{"compound": "Ti2CS2", "space_group": "I4/mmm, No. 139", "system": "at a pressure of 4 GPa", "method": "PBE", "remark": "doubtful", "density of states within about 0.2 eV of the Fermi level [states/eV per atom]": 0.279}
{"compound": "mercury lead phosphide Hg2PbP2", "space_group": "P-4m2, No. 115", "system": "at a pressure of 1.5 GPa", "method": "AM05", "density of states within about 0.2 eV of the Fermi level [states/eV per atom]": 0.425}